According to HSE06, the (11-20) face of hexagonal Mo4InGeC2 in #187 (slab thickness = 4.7 Å) has a density of states N(E) averaged over approximately EF ± 0.2 eV of 0.469 states/eV per atom. At the SCAN+rVV10 level, the (010) face of monoclinic La3NTeSe in #11 (slab thickness = 6.3 Å) shows a density of states N(E) averaged over approximately EF ± 0.2 eV of 0.738 states/eV per atom. According to vdW-DF3-opt2, the (110) face of tetragonal Ca3AgIn2 in #123 (slab thickness = 10.5 Å) (remark: doubtful) has a density of states N(E) averaged over approximately EF ± 0.2 eV of 0.513 states/eV per atom. According to r2SCAN, the (11-20) face of rhombohedral Ca4Ag2ZnGa in #166 (slab thickness = 12.8 Å) has a density of states N(E) averaged over approximately EF ± 0.2 eV of 0.631 states/eV per atom. According to r²SCAN+D3(BJ), a sheet of Zr3TaS8 in R-3m (2 layers) has a density of states N(E) averaged over approximately EF ± 0.2 eV of 0.359 states/eV per atom. At the r2SCAN level, the (101) face of tetragonal PtCu6 in #139 (slab thickness = 8.0 Å) shows a density of states N(E) averaged over approximately EF ± 0.2 eV of 0.374 states/eV per atom. According to r2SCAN, rhombohedral Mn3Fe3Co in #160 (remark: not the ground state) has a density of states N(E) averaged over approximately EF ± 0.2 eV of 0.692 states/eV per atom, a spin polarisation near the Fermi level of -54.61 % and a maximum spin magnetic moment on a single atom of 3.694 μB. According to HSE06, tetragonal RuFe2Al3 in #123 has a density of states N(E) averaged over approximately EF ± 0.2 eV of 0.342 states/eV per atom, a spin polarisation near the Fermi level of -17.81 % and a maximum spin magnetic moment on a single atom of 2.510 μB. According to PBEsol, hexagonal IrCo2 in #187 (remark: not the ground state) has a density of states N(E) averaged over approximately EF ± 0.2 eV of 1.316 states/eV per atom, a spin polarisation near the Fermi level of 4.92 %, a G_VRH of 136.1 GPa, a Young's modulus (Voigt–Reuss–Hill average) of 347.8 GPa, a second-order elastic constant C11 of 499.4 GPa and a second-order elastic constant C12 of 196.9 GPa. According to PBEsol, the (110) surface of Sc3BiTe2 in I4/mmm (11.7 Å film) has a density of states N(E) averaged over approximately EF ± 0.2 eV of 0.638 states/eV per atom. According to HISS, a slab model of the (100) surface of ZrAgAl (≈11 Å thick, Ag → Pd substitution at the outermost Ag sites) has a density of states N(E) averaged over approximately EF ± 0.2 eV of 0.495 states/eV per atom. At the MS0 level, the (100) face of orthorhombic TaIr5 in #65 (slab thickness = 5.8 Å) shows a density of states N(E) averaged over approximately EF ± 0.2 eV of 1.179 states/eV per atom. At the r²SCAN+SOC level, tetragonal ordered Ba0.5Ca0.5 in #129 shows a density of states N(E) averaged over approximately EF ± 0.2 eV of 1.048 states/eV per atom and an average Fermi velocity of 2.296 10⁵ m/s. At the LDA level, Zn4Al in R-3m shows a density of states N(E) averaged over approximately EF ± 0.2 eV of 0.283 states/eV per atom. At the HSE06 level, the (10-10) face of hexagonal MoCo5 in #189 (slab thickness = 11.3 Å) shows a density of states N(E) averaged over approximately EF ± 0.2 eV of 0.336 states/eV per atom, a spin polarisation near the Fermi level of 15.57 % and a maximum spin magnetic moment on a single atom of 2.097 μB. At the LDA level, the (100) face of tetragonal MoNi2Si2 in #127 (slab thickness = 16.8 Å) shows a density of states N(E) averaged over approximately EF ± 0.2 eV of 0.427 states/eV per atom.